| compound | symmetry | functional | remark | result |
|---|---|---|---|---|
| MgCu2SiS4 | I-42m | DFT-r2SCAN | - | orientationally averaged effective hole mass (harmonic average) 0.754 m_0 |
| Sc2CF2 | P-3m1 | r²SCAN+D3(BJ) | doubtful | orientationally averaged effective hole mass (harmonic average) 1.082 m_0 |
| KAgAcScSe4 | P2/m | DFT-HSE06 | - | orientationally averaged effective hole mass (harmonic average) 0.427 m_0 |
| Li2AlRhO4 | P2/m | DFT-PBEsol | doubtful | orientationally averaged effective hole mass (harmonic average) 2.139 m_0 |
| Mg2CdZn3S6 | P3m1 | DFT-HSE06 | doubtful | orientationally averaged effective hole mass (harmonic average) 0.619 m_0 |
| K3RbSnGeAs4 | P1 | DFT-r2SCAN | - | orientationally averaged effective hole mass (harmonic average) 1.208 m_0; maximum phonon frequency at Γ (simulation cell) 251.2 1/cm; mixing energy relative to K3RbGe2As4 and K3RbSn2As4 in the Cm structure 4.979 meV per atom |
| ZrGe2S5Te | Cm | DFT-HSE06 | - | orientationally averaged effective hole mass (harmonic average) 0.835 m_0 |
| MgInAlTe4 | I-4 | PBEsol+D3 | - | orientationally averaged effective hole mass (harmonic average) 0.260 m_0 |